Crystal; Space group; Functional; Remark; E_f [eV per atom]
Ta6MoW4Fe; Imm2; SevenNet-l3i5 (machine-learned potential); -; -0.15
MnAu5; Cmmm; r2SCAN; doubtful: it includes the strain energy of another functional's geometry; -0.14
ScGaO3; R-3; PBEsol; -; -2.70
LiLuH4; I41/a; PET-MAD-S 1.6 (machine-learned potential); -; -0.54
W4CoP; P4/mcc; PET-OMat-S (machine-learned potential); -; -0.04
WMoS2Se2; R3m; SG4; doubtful: it includes the strain energy of another functional's geometry; -0.78
Fe4MnCoPt4Ni2; P4mm; HSE06; doubtful: the cell isn't fully relaxed; -0.42
ordered CuGa0.5Al0.5S2; Ama2; PBEsol; doubtful: it relaxed to a cell whose proportions differ from the given one's by over 8%; -0.68
K2LiMnH6; P-3m1; PET-OMat-S (machine-learned potential); -; -0.23
Ba2PtFeZn6; Fm-3m; r2SCAN; -; -0.22
InGaMgO4; R3m; LDA; doubtful: it includes the strain energy of another functional's geometry; -2.22
SrRuTeO6; P312; SCAN; doubtful: it includes the strain energy of another functional's geometry; -1.79